Simulation summary

RuCo2AlC (space group P4/mmm)
functional: MACE-MPA-0 (machine-learned potential)
formation enthalpy: -0.20 eV atom⁻¹

Cu2GaAlSe4 (space group Aem2)
functional: GGA-PBEsol
formation enthalpy: -0.50 eV atom⁻¹

CrCo2Ge Heusler alloy
functional: SevenNet-l3i5 (machine-learned potential)
formation enthalpy: -0.16 eV atom⁻¹

SrPd2Sn2 (space group P4/nmm)
functional: r²SCAN
formation enthalpy: -0.75 eV atom⁻¹

LaCo4Si (space group Cmmm)
functional: MACE-MPA-0 (machine-learned potential)
formation enthalpy: -0.28 eV atom⁻¹

LaZrAs2 (space group R-3m)
functional: r²SCAN
formation enthalpy: -1.57 eV atom⁻¹

Pb8S5SeTe2 (space group P2/m)
functional: PET-MAD-S 1.6 (machine-learned potential)
formation enthalpy: -0.63 eV atom⁻¹

Ca2Pd4AgSb3 (space group P-4m2)
functional: MS1
remark: doubtful: it includes the strain energy of another functional's geometry
formation enthalpy: -0.75 eV atom⁻¹

SnZr2Se3Te3 (space group P3m1)
functional: HSE
remark: doubtful: it includes the strain energy of another functional's geometry
formation enthalpy: -0.91 eV atom⁻¹

C12H4N2Te2 (space group P-1)
functional: rVV10
formation enthalpy: 0.28 eV atom⁻¹

LiLu2RuO6 (space group C2/m)
functional: SevenNet-l3i5 (machine-learned potential)
formation enthalpy: -2.41 eV atom⁻¹

PbVO2H (space group P4/mmm)
functional: rSCAN
remark: doubtful: it includes the strain energy of another functional's geometry
formation enthalpy: -1.41 eV atom⁻¹

BiNiO3 (space group R3m)
functional: rSCAN
remark: doubtful: it includes the strain energy of another functional's geometry
formation enthalpy: -1.16 eV atom⁻¹

Pb2ScBiO6 (space group Fm-3m)
functional: MACE-MPA-0 (machine-learned potential)
formation enthalpy: -1.72 eV atom⁻¹

Mn5Co (space group P-62m)
functional: r²SCAN
remark: doubtful: a missing or small moment may come from starting with too little spin, or none
formation enthalpy: 0.46 eV atom⁻¹

MgCd3Se2Te2 (space group P3m1)
functional: r²SCAN
formation enthalpy: -0.77 eV atom⁻¹

MnCo4MgAl2 (space group Pmmm)
functional: mBEEF
remark: doubtful: it includes the strain energy of another functional's geometry
formation enthalpy: -0.30 eV atom⁻¹

ScZr8 (space group P6/mmm)
functional: r²SCAN
formation enthalpy: -0.04 eV atom⁻¹

Zr4S5Te3 (space group Pm)
functional: PET-MAD-S 1.6 (machine-learned potential)
remark: doubtful: it includes the strain energy of another functional's geometry
formation enthalpy: -1.55 eV atom⁻¹

BaPbBr (space group R-3m)
functional: LDA
remark: doubtful: it includes the strain energy of another functional's geometry
formation enthalpy: -1.47 eV atom⁻¹

CoAu2CuSn2 (space group C2/m)
functional: r²SCAN
remark: doubtful: it includes the strain energy of another functional's geometry
formation enthalpy: 0.03 eV atom⁻¹

BaMn2Si2 (space group I4/mmm)
functional: GGA-PBEsol
formation enthalpy: -0.24 eV atom⁻¹

Ba4SnBr10 (space group I4/m)
functional: BLYP
remark: doubtful: it includes the strain energy of another functional's geometry
formation enthalpy: -2.20 eV atom⁻¹

Ca3In2Ge4 (space group C2/m)
functional: SCAN
remark: doubtful: it includes the strain energy of another functional's geometry
formation enthalpy: -0.50 eV atom⁻¹